DFT results

At the GAM level, Cu10Au5Ag (space group #71) shows a formation energy of 0.00 eV/atom.
At the optB88-vdW level, a Lu_{Ta} center in MoTaN (space group #129) (1 in every 8 substituted) (remark: doubtful: it includes the strain energy of another functional's geometry) shows a substitution energy of -1.05 eV.
According to DFT-PBEsol, PdCa4N2 (space group #63) has a bulk modulus of 67 GPa.
At the DFT-HSE06 level, a V_{O}[0] center (next to 1 Al) in Al3InMg2O8 (space group #12) (relative to the pure elements, supercell of 28 atoms) (remark: doubtful: it includes the strain energy of another functional's geometry) shows a formation energy of 5.39 eV.
As measured, undoped GeS2 (phase not stated) has a band gap of 3.4 eV. According to HSE06+D3(BJ), a Pt_{Ge} center in GeS2 (space group #137) (1 in every 8 substituted) has a calculated widest gap near the Fermi level of 0.709 eV and a calculated gap between filled and empty levels of 0.469 eV.
According to DFT (LDA), the (100) surface of RuIr5 (space group Cmmm) (7.6 Å film) has a work function of 5.31 eV.
At the DFT-PBEsol level, TaAgN2 (space group #122) shows a mean electron effective mass of 0.40 m_e.
At the DFT-PBEsol level, a slab cut parallel to the (111) plane of Mg8SiSn3 (roughly 12 Å in thickness, outermost Mg sites occupied by Zn) shows a mean distance to the nearest neighbour of 2.749 Å, a height between the outermost atoms of 8.281 Å and a distance from a replaced site to the nearest atom of the rest of the film of 2.592 Å.
According to DFT-HSE06, the (10-11) surface of NaMnCl3 (space group R-3) (21.6 Å film) has a largest spin moment on one atom of 4.626 μB.
At the DFT-PBEsol level, an In_{Sc} center in ScRbGeBr6 (space group #149) (1 in every 6 substituted) shows a substitution energy of 3.74 eV.
According to DFT-PBEsol, a Pt_{Ti} center in Heusler AlCo2Ti (1 in every 8 substituted) (remark: doubtful: two programs disagree under PBEsol) has a net spin moment of the cell of 6.925 μB.
At the DFT-r2SCAN level, a H_{O} center (site 3 of 3) in Ta2O5 (space group #65) (5% H-doped) shows a lattice constant a of 3.859 Å, a lattice constant b of 13.03 Å, a lattice constant c of 3.847 Å, a mean distance from the doped site to its 2 nearest neighbours of 2.008 Å and a change in volume per atom of 0.215 %.